Relaxed structures from a DFT study of Si at the coincidence interface of Cu(001) with TiN(001)

They can include metastable forms and reference structures, such as a clean host or a free molecule. Learned potentials proposed many of the starting structures, and made any amorphous part.

A periodic cell (Cu105N36SiTi36), relaxed in r2SCAN with the first 31 atoms held:
178
Lattice="-7.5849 5.0566 0 -5.0566 -7.5849 0 3.7924 -2.5283 23.6599" pbc="T T T"
Ti -2.956 -7.203 19.231
Ti -5.434 -5.484 19.231
N -3.381 -5.057 19.236
Ti -1.305 -4.626 19.229
Ti -8.009 -3.838 19.235
Ti -3.754 -2.96 19.229
N -1.678 -2.529 19.236
Ti 0.374 -2.102 19.231
N 2.525 -1.682 19.234
Ti -2.104 -0.383 19.231
N -0.001 -0.001 19.191
Ti -4.635 1.309 19.235
N -2.529 1.681 19.234
N -0.866 -6.723 19.313
N 0.861 -4.191 19.315
N -5.921 -3.395 19.315
Ti -6.322 -1.265 19.269
N -4.193 -0.863 19.313
Cu -1.182 -6.408 21.412
Cu 1.172 -3.877 21.412
Cu -6.232 -3.709 21.412
Cu -3.877 -1.178 21.412
Cu -6.346 -6.317 21.674
Cu -3.788 -6.297 21.678
Cu -1.272 -1.289 21.678
Cu 1.286 -1.269 21.674
Cu -1.25 -8.886 21.751
Cu -3.756 -3.778 21.751
Cu -1.303 -3.808 21.751
Cu -3.809 1.3 21.751
Cu -6.322 -1.265 21.855
Cu -5.067 -6.326 1.51
Cu -10.116 -3.796 1.507
Cu -7.585 -3.782 1.509
Cu -5.051 -3.8 1.532
Cu -2.527 -3.789 1.525
Cu -10.096 -1.255 1.526
Cu -7.575 -1.275 1.522
Cu -2.544 -1.267 1.524
Cu -5.061 -1.248 1.524
Cu -7.587 1.277 1.536
Cu -5.053 1.258 1.506
Cu -2.523 1.268 1.506
Cu -7.574 3.801 1.512
Cu -8.847 -5.055 3.262
Cu -6.322 -5.059 3.281
Cu -3.79 -5.071 3.285
Cu -11.375 -2.524 3.29
Cu -8.852 -2.531 3.289
Cu -6.316 -2.522 3.31
Cu -3.803 -2.519 3.3
Cu -1.264 -2.501 3.286
Cu -8.832 0 3.293
Cu -6.315 0.004 3.314
Cu -3.784 0.007 3.294
Cu -1.262 0.001 3.296
Cu -6.313 2.536 3.285
Cu -7.61 -3.823 5.034
Cu -5.049 -3.826 5.046
Cu -2.523 -3.788 5.017
Cu -7.593 1.311 5.043
Cu -5.019 1.306 5.042
Cu -5.063 -6.324 5.076
Cu -10.102 -3.799 5.063
Cu -10.108 -1.267 5.061
Cu -7.598 -1.265 5.081
Cu -5.039 -1.254 5.096
Cu 0.019 -1.254 5.083
Cu -2.524 -1.249 5.072
Cu -2.525 1.282 5.066
Cu -6.33 -2.63 6.739
Cu -6.32 0.118 6.731
Cu -3.75 -7.589 6.833
Cu -3.774 -5.049 6.828
Cu -8.856 -2.594 6.847
Cu -3.739 -2.58 6.814
Cu -1.273 -2.519 6.842
Cu -1.292 0.018 6.848
Cu -8.891 0.056 6.811
Cu -3.772 0.083 6.843
Cu -6.373 -5.063 6.868
Cu -6.238 2.541 6.869
Cu -8.829 -5.045 6.974
Cu -5.137 -1.321 8.299
Cu -7.517 -1.183 8.311
Cu -5.082 -6.28 8.479
Cu 0.063 -1.287 8.469
Cu -2.474 -6.394 8.58
Cu -2.595 -1.176 8.609
Cu -4.981 -3.839 8.67
Cu -2.508 -3.8 8.726
Cu -7.499 -3.731 8.719
Cu -5.091 1.248 8.709
Cu -7.638 1.312 8.666
Cu -9.994 -3.816 8.97
Cu -2.566 1.343 8.996
Si -4.291 -0.771 10.247
Cu -3.69 -5.321 10.277
Cu -1.295 -2.25 10.27
Cu -8.364 -1.757 10.309
Cu -6.065 -2.52 10.366
Cu -6.533 0.013 10.351
Cu -0.036 0.007 10.379
Cu -6.49 2.711 10.606
Cu -6.062 -5.209 10.685
Cu -1.373 -4.563 10.975
Cu -8.213 -4.014 11.046
Cu -3.639 -2.966 10.976
Cu -2.854 -7.525 11.076
Cu -2.273 -0.118 11.079
Cu -4.439 1.395 11.087
N -2.958 -7.179 13.022
N -5.494 -5.463 12.979
Ti -3.407 -5.067 12.977
N -1.265 -4.639 12.987
N -8.014 -3.805 13.036
Ti -5.908 -3.374 13.002
N -3.793 -2.958 13.002
Ti -1.646 -2.524 12.996
N 0.429 -2.13 13
Ti -8.367 -1.682 12.973
N -6.326 -1.272 13.043
Ti -4.274 -0.856 12.958
N -2.107 -0.42 13.028
Ti -0.003 -0.01 12.964
Ti -6.75 0.842 12.998
Ti -5.092 3.332 13.049
Ti -7.55 -5.865 13.06
N -4.637 1.265 13.061
N -3.372 -5.059 15.026
N -1.688 -2.534 15.032
N -0.004 -0.003 15.027
Ti -2.949 -7.164 15.075
N -7.583 -5.898 15.064
Ti -5.464 -5.48 15.091
Ti -1.273 -4.654 15.078
Ti -8.013 -3.776 15.099
N -5.901 -3.373 15.058
Ti -3.793 -2.937 15.082
Ti 0.412 -2.109 15.097
N -8.429 -1.687 15.053
Ti -6.318 -1.267 15.117
N -4.219 -0.85 15.064
Ti -2.121 -0.428 15.081
N -6.75 0.836 15.058
Ti -4.639 1.238 15.105
N -5.062 3.364 15.063
N -2.948 -7.165 17.19
Ti -0.834 -6.74 17.198
Ti -7.578 -5.901 17.164
N -5.475 -5.478 17.197
Ti -3.374 -5.063 17.159
N -1.267 -4.638 17.194
Ti 0.839 -4.22 17.192
N -8.006 -3.79 17.208
Ti -5.897 -3.369 17.189
N -3.793 -2.952 17.196
Ti -1.689 -2.527 17.159
N 0.414 -2.11 17.2
Ti 2.517 -1.687 17.165
N -6.323 -1.265 17.239
Ti -4.228 -0.849 17.202
N -2.111 -0.422 17.192
Ti -0.001 -0.001 17.166
N -4.639 1.259 17.209
Cu -5.057 -7.583 23.405
Cu -2.512 -7.559 23.378
Cu 0.003 -7.61 23.415
Cu -2.504 -5.087 23.419
Cu -0.028 -5.059 23.417
Cu -7.548 -5.031 23.415
Cu -5.079 -5.041 23.379
Cu 2.492 -2.553 23.414
Cu -5.028 -2.523 23.417
Cu -2.552 -2.497 23.419
Cu 0.022 -2.543 23.376
Cu -5.059 0.024 23.415
Cu -2.546 -0.025 23.378

A slab (Cu104N36SiTi36), relaxed in r2SCAN with the first 31 atoms held:
177
Lattice="-7.5849 5.0566 0 -5.0566 -7.5849 0 0 0 35.75" pbc="T T F"
Ti -5.434 -5.484 12.796
N -3.381 -5.057 12.801
Ti -8.009 -3.838 12.8
Ti -3.754 -2.96 12.795
Ti -10.541 -2.147 12.797
Ti -6.322 -1.265 12.835
Ti -2.104 -0.383 12.797
N -0.001 -0.001 12.756
Ti -8.89 0.43 12.795
Ti -4.635 1.309 12.8
N -2.529 1.681 12.799
N -9.263 2.527 12.801
Ti -7.211 2.954 12.796
N -5.06 3.374 12.799
N -5.921 -3.395 12.881
N -8.451 -1.667 12.879
N -4.193 -0.863 12.879
N -6.724 0.865 12.881
Cu -6.232 -3.709 14.977
Cu -8.767 -1.352 14.977
Cu -3.877 -1.178 14.977
Cu -6.413 1.179 14.977
Cu -6.346 -6.317 15.24
Cu -1.272 -1.289 15.243
Cu -11.373 -1.241 15.243
Cu -6.299 3.787 15.24
Cu -8.835 -3.83 15.317
Cu -3.756 -3.778 15.316
Cu -8.888 1.248 15.316
Cu -3.809 1.3 15.317
Cu -6.322 -1.265 15.42
N -5.481 -5.481 6.498
N -8.009 -3.793 6.5
N -3.796 -2.952 6.5
N -10.538 -2.109 6.499
N -6.323 -1.267 6.512
N -2.108 -0.425 6.499
N -8.85 0.419 6.5
N -4.637 1.26 6.5
N -7.165 2.948 6.499
Ti -1.691 -2.531 6.65
Ti -10.955 -0.001 6.65
Ti -0.002 -0.001 6.641
Ti -5.058 3.366 6.65
Ti -5.899 -3.369 6.662
Ti -8.425 -1.69 6.662
Ti -4.221 -0.842 6.662
Ti -6.746 0.837 6.662
Ti -2.531 1.688 6.65
N -5.9 -3.37 8.629
N -1.689 -2.529 8.606
N -8.426 -1.689 8.629
N -4.219 -0.843 8.629
N -10.956 -0.003 8.606
N -0.002 -0.002 8.594
N -6.745 0.838 8.629
N -2.53 1.685 8.607
N -5.059 3.368 8.606
Ti -5.478 -5.475 8.656
Ti -8.005 -3.793 8.661
Ti -3.795 -2.948 8.661
Ti -10.532 -2.11 8.656
Ti -6.323 -1.266 8.675
Ti -2.113 -0.422 8.657
Ti -8.85 0.417 8.661
Ti -4.64 1.261 8.661
Ti -7.167 2.943 8.656
Ti -5.904 -3.371 10.73
Ti -1.688 -2.527 10.706
Ti -8.428 -1.687 10.732
Ti -4.218 -0.845 10.732
Ti -10.957 -0.005 10.706
Ti -0.002 -0.001 10.709
Ti -6.742 0.84 10.73
Ti -2.529 1.685 10.708
Ti -5.06 3.369 10.708
N -5.477 -5.478 10.765
N -8.006 -3.792 10.775
N -3.797 -2.95 10.774
N -10.535 -2.111 10.765
N -6.323 -1.266 10.804
N -2.111 -0.42 10.766
N -8.849 0.418 10.774
N -4.639 1.261 10.776
N -7.169 2.947 10.765
Cu -7.555 -5.037 16.999
Cu -5.082 -5.043 16.961
Cu -7.584 -2.555 16.995
Cu -10.101 -2.507 16.962
Cu -5.034 -2.527 16.999
Cu -2.553 -2.499 17.001
Cu -10.094 -0.034 17
Cu -7.611 -0.003 16.998
Cu -5.061 0.024 16.999
Cu -2.545 -0.025 16.963
Cu -0.002 -0.001 16.988
Cu -7.564 2.513 16.962
Cu -5.092 2.504 16.999
Cu -6.325 -6.326 18.768
Cu -8.861 -3.798 18.775
Cu -6.316 -3.788 18.787
Cu -3.792 -3.808 18.778
Cu -11.385 -1.262 18.77
Cu -8.846 -1.279 18.785
Cu -6.326 -1.267 18.78
Cu -3.801 -1.255 18.788
Cu -1.261 -1.27 18.77
Cu -8.856 1.273 18.776
Cu -6.334 1.257 18.79
Cu -3.784 1.268 18.779
Cu -6.318 3.796 18.768
Cu -7.585 -5.054 20.571
Cu -5.064 -5.064 20.57
Cu -10.12 -2.526 20.569
Cu -7.59 -2.536 20.579
Cu -5.057 -2.534 20.572
Cu -2.537 -2.531 20.567
Cu -10.112 -0.007 20.57
Cu -7.597 -0.005 20.572
Cu -5.061 0.001 20.571
Cu -2.523 -0.003 20.564
Cu 0 0 20.562
Cu -7.585 2.532 20.565
Cu -5.06 2.528 20.57
Cu -1.265 -1.266 22.35
Cu -8.855 1.27 22.348
Cu -3.792 1.259 22.345
Cu -6.323 -6.329 22.359
Cu -8.859 -3.794 22.361
Cu -6.321 -3.8 22.367
Cu -3.793 -3.801 22.355
Cu -11.385 -1.265 22.357
Cu -8.856 -1.267 22.372
Cu -6.324 -1.267 22.352
Cu -3.792 -1.266 22.35
Cu -6.325 1.265 22.35
Cu -6.328 3.794 22.356
Cu -7.595 -5.074 24.138
Cu -10.136 -2.531 24.142
Cu -7.584 -2.534 24.14
Cu -5.041 -2.529 24.133
Cu -2.521 -2.526 24.146
Cu -7.587 0.015 24.134
Cu -5.054 0.002 24.141
Cu -2.535 -0.012 24.146
Cu -7.59 2.53 24.148
Cu -5.068 2.519 24.141
Cu -5.057 -5.068 24.153
Cu -10.118 0.009 24.15
Cu -0.015 -0.007 24.157
Cu -8.866 -3.792 25.915
Cu -6.316 -3.807 25.914
Cu -3.8 -3.788 25.946
Cu -11.374 -1.271 25.943
Cu -8.859 -1.263 25.91
Cu -6.32 -1.265 25.905
Cu -3.798 -1.265 25.948
Cu -6.332 1.254 25.947
Cu -3.793 1.27 25.945
Cu -6.328 -6.324 25.95
Cu -1.264 -1.266 25.957
Cu -8.856 1.255 25.954
Cu -6.322 3.791 25.951
Si -7.577 -2.535 27.623
Cu -5.075 -5.06 27.699
Cu -7.606 -4.987 27.69
Cu -10.008 -2.548 27.736
Cu -5.129 -2.525 27.689
Cu -2.566 -2.5 27.683
Cu -7.577 -0.082 27.691
Cu -5.042 0.006 27.677
Cu -2.528 0.033 27.684
Cu -10.107 0.05 27.71
Cu -7.608 2.475 27.686
Cu -5.087 2.508 27.682
Cu -7.582 5.005 27.706
Cu -11.364 -1.283 29.242

A slab (Cu104N36SiTi36), relaxed in r2SCAN with the first 31 atoms held:
177
Lattice="-7.5849 5.0566 0 -5.0566 -7.5849 0 0 0 35.75" pbc="T T F"
Ti -5.434 -5.484 12.796
N -3.381 -5.057 12.801
Ti -8.009 -3.838 12.8
Ti -3.754 -2.96 12.795
Ti -10.541 -2.147 12.797
Ti -6.322 -1.265 12.835
Ti -2.104 -0.383 12.797
N -0.001 -0.001 12.756
Ti -8.89 0.43 12.795
Ti -4.635 1.309 12.8
N -2.529 1.681 12.799
N -9.263 2.527 12.801
Ti -7.211 2.954 12.796
N -5.06 3.374 12.799
N -5.921 -3.395 12.881
N -8.451 -1.667 12.879
N -4.193 -0.863 12.879
N -6.724 0.865 12.881
Cu -6.232 -3.709 14.977
Cu -8.767 -1.352 14.977
Cu -3.877 -1.178 14.977
Cu -6.413 1.179 14.977
Cu -6.346 -6.317 15.24
Cu -1.272 -1.289 15.243
Cu -11.373 -1.241 15.243
Cu -6.299 3.787 15.24
Cu -8.835 -3.83 15.317
Cu -3.756 -3.778 15.316
Cu -8.888 1.248 15.316
Cu -3.809 1.3 15.317
Cu -6.322 -1.265 15.42
N -5.481 -5.48 6.498
N -8.009 -3.792 6.499
N -3.796 -2.951 6.499
N -10.537 -2.108 6.498
N -6.323 -1.266 6.511
N -2.108 -0.423 6.498
N -8.85 0.42 6.499
N -4.637 1.261 6.5
N -7.165 2.949 6.497
Ti -1.691 -2.531 6.649
Ti -10.955 -0.001 6.649
Ti -0.002 -0.002 6.641
Ti -2.531 1.688 6.649
Ti -5.058 3.366 6.649
Ti -5.899 -3.368 6.661
Ti -8.425 -1.689 6.661
Ti -4.22 -0.842 6.661
Ti -6.746 0.837 6.661
N -5.9 -3.369 8.628
N -1.689 -2.529 8.606
N -8.426 -1.688 8.629
N -4.219 -0.843 8.628
N -10.956 -0.002 8.605
N -0.002 -0.001 8.594
N -6.745 0.838 8.628
N -2.529 1.686 8.606
N -5.059 3.368 8.606
Ti -5.478 -5.475 8.655
Ti -8.005 -3.792 8.66
Ti -3.796 -2.948 8.66
Ti -10.532 -2.11 8.656
Ti -6.323 -1.266 8.675
Ti -2.113 -0.422 8.656
Ti -8.85 0.417 8.66
Ti -4.64 1.262 8.66
Ti -7.167 2.944 8.655
Ti -5.904 -3.371 10.729
Ti -1.688 -2.526 10.706
Ti -8.428 -1.686 10.731
Ti -4.218 -0.844 10.731
Ti -10.957 -0.005 10.706
Ti -0.002 -0.001 10.709
Ti -6.741 0.84 10.73
Ti -2.529 1.685 10.707
Ti -5.06 3.369 10.707
N -5.477 -5.478 10.765
N -8.006 -3.791 10.775
N -3.797 -2.949 10.774
N -10.535 -2.11 10.765
N -6.323 -1.265 10.804
N -2.111 -0.42 10.766
N -8.849 0.419 10.774
N -4.639 1.261 10.776
N -7.169 2.947 10.764
Cu -7.553 -5.034 16.998
Cu -5.081 -5.043 16.962
Cu -7.584 -2.554 16.997
Cu -10.1 -2.505 16.962
Cu -5.034 -2.527 16.999
Cu -2.551 -2.496 17
Cu -10.092 -0.031 17.002
Cu -7.612 -0.003 16.999
Cu -5.061 0.025 16.999
Cu -2.545 -0.024 16.963
Cu -0.003 -0.002 16.989
Cu -7.563 2.513 16.96
Cu -5.09 2.507 17.002
Cu -6.327 -6.326 18.769
Cu -8.86 -3.796 18.778
Cu -6.314 -3.787 18.789
Cu -3.79 -3.803 18.776
Cu -11.385 -1.261 18.767
Cu -8.844 -1.275 18.786
Cu -6.322 -1.265 18.782
Cu -3.799 -1.252 18.789
Cu -1.26 -1.27 18.774
Cu -8.853 1.279 18.78
Cu -6.333 1.258 18.789
Cu -3.783 1.269 18.777
Cu -6.32 3.797 18.77
Cu -7.585 -5.055 20.574
Cu -5.059 -5.062 20.564
Cu -10.122 -2.525 20.564
Cu -7.587 -2.531 20.577
Cu -5.052 -2.529 20.574
Cu -2.537 -2.527 20.575
Cu -10.111 -0.003 20.564
Cu -7.592 0.001 20.574
Cu -5.058 0.006 20.575
Cu -2.525 -0.003 20.571
Cu -0.002 0.002 20.564
Cu -7.58 2.534 20.575
Cu -5.06 2.526 20.57
Cu -8.855 -3.787 22.35
Cu -8.856 1.267 22.35
Cu -6.315 -6.321 22.359
Cu -6.32 -3.796 22.355
Cu -3.793 -3.805 22.357
Cu -11.38 -1.262 22.358
Cu -8.859 -1.265 22.361
Cu -6.326 -1.263 22.354
Cu -3.794 -1.265 22.364
Cu -1.26 -1.263 22.352
Cu -6.325 1.269 22.364
Cu -3.787 1.265 22.359
Cu -6.321 3.803 22.36
Cu -7.584 -5.048 24.145
Cu -7.59 -2.533 24.145
Cu -5.058 -2.543 24.133
Cu -2.525 -2.534 24.145
Cu -7.604 0.002 24.134
Cu -5.059 0.002 24.136
Cu -2.513 -0.001 24.136
Cu -7.593 2.535 24.146
Cu -5.057 2.544 24.134
Cu -5.06 -5.063 24.16
Cu -12.634 -2.527 24.16
Cu -10.114 -2.519 24.16
Cu -10.122 0.001 24.159
Cu -6.325 -1.267 25.905
Cu -3.791 -1.266 25.907
Cu -6.328 1.269 25.906
Cu -3.791 1.269 25.906
Cu -6.327 -6.32 25.953
Cu -8.861 -3.793 25.953
Cu -6.313 -3.789 25.952
Cu -3.795 -3.789 25.954
Cu -11.38 -1.262 25.96
Cu -8.846 -1.263 25.955
Cu -1.269 -1.255 25.951
Cu -8.848 1.257 25.952
Cu -6.321 3.791 25.954
Si -5.06 0.001 27.63
Cu -7.581 -5.045 27.681
Cu -5.071 -4.99 27.716
Cu -10.105 -2.592 27.716
Cu -7.592 -2.538 27.681
Cu -2.518 -2.533 27.68
Cu -5.058 -2.442 27.693
Cu -10.049 0.011 27.716
Cu -7.501 0.001 27.693
Cu -2.616 0.001 27.694
Cu -0.07 -0.009 27.714
Cu -5.058 2.444 27.692
Cu -7.598 2.537 27.681
Cu -11.383 -1.263 29.227

A slab (Cu104N36SiTi36), relaxed in r2SCAN with the first 31 atoms held:
177
Lattice="-7.5849 5.0566 0 -5.0566 -7.5849 0 0 0 35.75" pbc="T T F"
Ti -5.434 -5.484 12.796
N -3.381 -5.057 12.801
Ti -8.009 -3.838 12.8
Ti -3.754 -2.96 12.795
Ti -10.541 -2.147 12.797
Ti -6.322 -1.265 12.835
Ti -2.104 -0.383 12.797
N -0.001 -0.001 12.756
Ti -8.89 0.43 12.795
Ti -4.635 1.309 12.8
N -2.529 1.681 12.799
N -9.263 2.527 12.801
Ti -7.211 2.954 12.796
N -5.06 3.374 12.799
N -5.921 -3.395 12.881
N -8.451 -1.667 12.879
N -4.193 -0.863 12.879
N -6.724 0.865 12.881
Cu -6.232 -3.709 14.977
Cu -8.767 -1.352 14.977
Cu -3.877 -1.178 14.977
Cu -6.413 1.179 14.977
Cu -6.346 -6.317 15.24
Cu -1.272 -1.289 15.243
Cu -11.373 -1.241 15.243
Cu -6.299 3.787 15.24
Cu -8.835 -3.83 15.317
Cu -3.756 -3.778 15.316
Cu -8.888 1.248 15.316
Cu -3.809 1.3 15.317
Cu -6.322 -1.265 15.42
N -5.481 -5.482 6.498
N -8.009 -3.794 6.499
N -3.796 -2.953 6.499
N -10.538 -2.11 6.498
N -6.323 -1.268 6.51
N -2.108 -0.426 6.498
N -8.85 0.418 6.499
N -4.637 1.259 6.499
N -7.165 2.947 6.498
Ti -1.691 -2.532 6.649
Ti -10.955 -0.002 6.649
Ti -0.002 -0.003 6.641
Ti -2.531 1.686 6.649
Ti -5.058 3.365 6.649
Ti -5.899 -3.37 6.661
Ti -8.425 -1.691 6.661
Ti -4.221 -0.843 6.661
Ti -6.746 0.836 6.661
N -5.9 -3.371 8.628
N -1.689 -2.53 8.605
N -8.426 -1.69 8.628
N -4.219 -0.844 8.628
N -10.956 -0.004 8.605
N -0.002 -0.003 8.594
N -6.745 0.837 8.628
N -2.53 1.684 8.606
N -5.059 3.367 8.606
Ti -5.479 -5.476 8.655
Ti -8.005 -3.794 8.66
Ti -3.796 -2.949 8.66
Ti -10.532 -2.111 8.656
Ti -6.323 -1.267 8.674
Ti -2.114 -0.422 8.656
Ti -8.85 0.415 8.66
Ti -4.64 1.26 8.66
Ti -7.167 2.942 8.655
Ti -5.904 -3.372 10.73
Ti -1.689 -2.527 10.705
Ti -8.428 -1.687 10.731
Ti -4.218 -0.846 10.732
Ti -10.957 -0.005 10.706
Ti -0.002 -0.002 10.709
Ti -6.741 0.84 10.73
Ti -2.529 1.684 10.707
Ti -5.06 3.368 10.707
N -5.477 -5.479 10.764
N -8.006 -3.792 10.776
N -3.797 -2.95 10.773
N -10.535 -2.112 10.765
N -6.323 -1.266 10.804
N -2.111 -0.421 10.765
N -8.849 0.418 10.773
N -4.639 1.26 10.775
N -7.169 2.946 10.764
Cu -7.554 -5.036 17.003
Cu -5.081 -5.045 16.96
Cu -7.583 -2.557 17.001
Cu -10.099 -2.506 16.961
Cu -5.032 -2.527 16.997
Cu -2.549 -2.5 17.005
Cu -10.093 -0.034 17
Cu -7.612 -0.005 16.997
Cu -5.061 0.022 16.999
Cu -2.545 -0.026 16.961
Cu -0.001 -0.002 16.987
Cu -7.565 2.512 16.964
Cu -5.091 2.504 17
Cu -6.323 -6.332 18.769
Cu -8.864 -3.799 18.779
Cu -6.308 -3.792 18.79
Cu -3.791 -3.81 18.775
Cu -11.384 -1.265 18.771
Cu -8.846 -1.277 18.787
Cu -6.322 -1.267 18.779
Cu -3.798 -1.258 18.787
Cu -1.258 -1.268 18.773
Cu -8.853 1.27 18.78
Cu -6.331 1.256 18.787
Cu -3.781 1.263 18.776
Cu -6.317 3.796 18.77
Cu -7.581 -5.059 20.566
Cu -5.059 -5.069 20.572
Cu -10.119 -2.528 20.572
Cu -7.587 -2.538 20.57
Cu -5.049 -2.534 20.572
Cu -2.533 -2.533 20.566
Cu -10.112 -0.008 20.572
Cu -7.591 -0.005 20.573
Cu -5.056 0.001 20.572
Cu -2.523 -0.007 20.569
Cu -7.581 2.531 20.567
Cu -5.059 2.52 20.569
Cu -7.582 5.052 20.571
Cu -6.32 -1.273 22.348
Cu -6.317 -6.33 22.355
Cu -8.85 -3.8 22.354
Cu -6.319 -3.797 22.357
Cu -3.793 -3.807 22.353
Cu -11.378 -1.269 22.372
Cu -8.853 -1.271 22.356
Cu -3.79 -1.268 22.358
Cu -1.263 -1.273 22.356
Cu -8.849 1.263 22.354
Cu -6.325 1.258 22.358
Cu -3.788 1.261 22.354
Cu -6.317 3.792 22.356
Cu -7.577 -5.066 24.142
Cu -7.588 -2.532 24.142
Cu -5.051 -2.54 24.144
Cu -2.533 -2.542 24.141
Cu -7.59 -0.012 24.145
Cu -5.057 -0.007 24.135
Cu -2.521 -0.004 24.147
Cu -7.58 2.528 24.142
Cu -5.059 2.525 24.144
Cu -5.055 -5.064 24.157
Cu -10.113 -2.534 24.157
Cu -10.112 -0.008 24.157
Cu -7.583 5.05 24.158
Cu -8.846 -3.802 25.932
Cu -6.319 -3.798 25.935
Cu -6.315 -1.276 25.927
Cu -3.789 -1.268 25.928
Cu -1.264 -1.274 25.934
Cu -8.846 1.258 25.934
Cu -6.323 1.251 25.927
Cu -3.793 1.259 25.927
Cu -6.313 -6.324 25.96
Cu -3.788 -3.807 25.96
Cu -11.375 -1.271 25.974
Cu -8.852 -1.277 25.96
Cu -6.32 3.789 25.959
Cu -7.622 -5.054 27.672
Cu -5.125 -5.001 27.747
Cu -10.039 -2.605 27.743
Cu -7.543 -2.546 27.673
Cu -5.042 -2.508 27.672
Cu -2.516 -2.497 27.673
Cu -0.061 -0.079 27.74
Cu -7.553 -0.02 27.67
Cu -5.055 -0.009 27.663
Cu -2.555 0.004 27.671
Cu -10.047 0.063 27.743
Cu -7.593 2.482 27.674
Cu -5.067 2.489 27.669
Si -11.371 -1.276 29.033
